r2SCAN run on Zr6Co2N in P21/c finished: states at the Fermi level per eV per atom of its element (Zr 4d) = 0.73, states at the Fermi level per eV per atom of its element (Co 3d) = 0.60, states at the Fermi level per eV per atom of its element (N 2p) = 0.053
r2SCAN run on La3NiIr2Sn3 in P-62m finished: states at the Fermi level per eV per atom of its element (La 5d) = 0.43, states at the Fermi level per eV per atom of its element (La 4f) = 0.066, states at the Fermi level per eV per atom of its element (Ni 3d) = 0.27, states at the Fermi level per eV per atom of its element (Ir 5d) = 0.42, states at the Fermi level per eV per atom of its element (Sn 5s) = 0.022, states at the Fermi level per eV per atom of its element (Sn 5p) = 0.29
r2SCAN run on CaPt3In2 in P6/mmm finished: states at the Fermi level per eV per atom of its element (Ca 3d) = 0.15, states at the Fermi level per eV per atom of its element (Pt 5d) = 0.20, states at the Fermi level per eV per atom of its element (In 5s) = 0.051, states at the Fermi level per eV per atom of its element (In 5p) = 0.32
r2SCAN run on KYbS2 in R-3m finished: states at the Fermi level per eV per atom of its element (Yb 5d) = 0.008, states at the Fermi level per eV per atom of its element (Yb 4f) = 1.37, states at the Fermi level per eV per atom of its element (S 3p) = 0.25
r2SCAN run on tetragonal CoRh₆Pt in P4/mmm finished: states at the Fermi level per eV per atom of its element (Co 3d) = 0.63, states at the Fermi level per eV per atom of its element (Rh 4d) = 1.08, states at the Fermi level per eV per atom of its element (Pt 5d) = 0.88
r2SCAN run on monoclinic Co₅Si in C2/m finished: states at the Fermi level per eV per atom of its element (Co 3d) = 0.67, states at the Fermi level per eV per atom of its element (Si 3p) = 0.18
r²SCAN+rVV10 run on BaAuSb in I41md finished: states at the Fermi level per eV per atom of its element (Ba 5d) = 0.022, states at the Fermi level per eV per atom of its element (Au 5d) = 0.015, states at the Fermi level per eV per atom of its element (Sb 5s) = 0.001, states at the Fermi level per eV per atom of its element (Sb 5p) = 0.059
r2SCAN run on cubic Sc₃SiC in Pm-3m finished: states at the Fermi level per eV per atom of its element (Sc 3d) = 0.72, states at the Fermi level per eV per atom of its element (Si 3p) = 0.010, states at the Fermi level per eV per atom of its element (C 2p) = 0.029